Computed values

* ScTi2B6 in P6/mmm: PET-OMat-S (machine-learned potential) cell volume per atom 9.0 Å³/atom
* La2AgIn3 in P3m1, under an applied pressure of 1.5 GPa: r²SCAN lowest optical-branch frequency at the BZ center (negative for an imaginary mode) 76.01 1/cm